We ran transition-state theory on r²SCAN+rVV10 (no better than guessing on published processes) on the initial uptake of bis(ethylcyclopentadienyl)ruthenium after the inhibitor CF3COOH (100 Pa; a layer with a one-molecule gap in each cell wherever it stays) on bare Cu(111) versus methylated amorphous SiO₂ (a model of SiOCH), with 2.8 Si-CH₃ and 1.4 OH per nm² (precursor at 10 Pa) (remark: this method missed its lab check on sticking probabilities; first steps on ideal surfaces, not a film's selectivity; one patch of a glass that a learned potential made; the limits are for a further step that takes 1 s or no time; the slab may have a lower form; this approach missed its lab check on selectivity; uptake on Cu(111) is rough; uptake on SiOCH may be too high) and found that its lower bound on log10(r_uptake on Cu(111) / r_uptake on SiOCH) at 150 °C is 10.1 and its upper limit of log10(R_Cu(111)/R_SiOCH) for uptake at 150 °C is 14.1.